{"formula": "F4FeNbO2", "sg": "P21", "xc": "r2SCAN+U+rVV10", "volume [A^3/atom]": 13}